Calculated properties

We ran r2SCAN on Eu2Co2O2SeS (P3m1) and found that its net magnetic moment is 1.00 μB/atom.

We ran r2SCAN+U on Cs₂InPu₃O₁₂ (C2/m, no. 12) and found that its net magnetic moment is 0.00 μB/atom.

When Hg₂IrBr₈ (C2/m, no. 12) is calculated with r2SCAN+rVV10, the net magnetic moment is 0.00 μB/atom.

When Sr₂Ca₆Pt (Fm3̄m, no. 225) is calculated with r2SCAN, the net magnetic moment is 0.12 μB/atom.

When Rb₂BiCo₃F₁₂ (C2/m, no. 12) is calculated with r2SCAN+U, the net magnetic moment is 0.11 μB/atom.

We ran r2SCAN on Hf2Mo (I4/mmm) and found that its net magnetic moment is 0.19 μB/atom.

When Na₆TlF₁₂ (R3̄, no. 148) is calculated with r2SCAN, the net magnetic moment is 0.16 μB/atom.

When Ba₂Mg₄Zn₃In (P4̄m2, no. 115) is calculated with r2SCAN, the net magnetic moment is 0.06 μB/atom.

We ran r2SCAN+U on K₃Ag₂FeF₉ (C2/m, no. 12) and found that its net magnetic moment is 0.27 μB/atom.

When CsNiPaS₃ (P2₁/m, no. 11) is calculated with r2SCAN+rVV10, the net magnetic moment is 0.01 μB/atom.

When V₃P₂ (P4/m, no. 83) is calculated with r2SCAN, the net magnetic moment is 0.19 μB/atom.

When C₂H₈Cl₃MnN (P2₁/c, no. 14) is calculated with r2SCAN+rVV10, the net magnetic moment is 0.00 μB/atom.

We ran r2SCAN on Ti₄Mn₃Pt (Pmmm, no. 47) and found that its net magnetic moment is 0.11 μB/atom.

When Nb₂CoRh (P4/mmm, no. 123) is calculated with r2SCAN, the net magnetic moment is 0.00 μB/atom.

We ran r2SCAN+rVV10 on YbBi2O4 (P21/m) and found that its net magnetic moment is 0.07 μB/atom.

We ran r2SCAN on Zr₄Co₂Al₅ (P2/m, no. 10) and found that its net magnetic moment is 0.00 μB/atom.